{"compound": "Au1 Cl2 I1 K2 Rb2", "space_group": "#10", "method": "SOGGA", "remark": "doubtful: it includes the strain energy of another functional's geometry", "mixing energy relative to Rb4AuICl2 and K4AuICl2 in the P2/m structure [meV/atom]": 8.618}